DFT results

Crystal; Symmetry; System; Theory; Remark; Result
CaYCuBr6; C2; -; r2SCAN+rVV10; -; "lowest optical vibration at Γ 45 cm⁻¹; highest vibration at Γ, with the longitudinal shift 258 cm⁻¹"
In4TiGe3O14; R-3m; -; r²SCAN; -; "density 6.71 g/cm³; energy above competing phases 30 meV/atom; cohesive energy 5.00 eV/atom"
AlB2-type titanium diboride; -; point defect H_i; r²SCAN; -; "binding energy of one added H atom -1.56 eV; volume that one added H atom takes up 1.9 Å³; change of the cell's net moment with one H atom added 0.00 μB"
AlSi3C4(1 0 0); P-43m; -; r²SCAN; -; surface energy 2.8 J/m²
strained Si(100) (ε = +1%) with (CH3)(SiH3)NH adsorbed at a Si–Ge surface dimer; -; -; CCSD(T) embedded in MP2; -; "binding energy of the intact molecule 1.45 eV; barrier to moving the hydrogen 0.744 eV; binding energy of the split molecule 2.56 eV; energy released on splitting 1.12 eV"
zinc ejected from its lattice site in GaN under an applied strain of +1%; -; -; PBEsol Born-Oppenheimer dynamics with relativistic knock-on kinematics; -; least electron energy that displaces 296 keV
Pt5GaP(0 0 1); P4/mmm; -; r²SCAN; -; work function 5.6 eV
4H-SiC crystal grown in hydrogen (10^−4 bar, 2100 °C, anion share 1) with Al incorporated at 10^20 cm⁻³ and then heat-treated at 1600 °C; -; -; HSE06 with charged-cell correction; hydrogen from H2 or its compound with the anion, whichever gives it the lower chemical potential; acceptor level 0.213 eV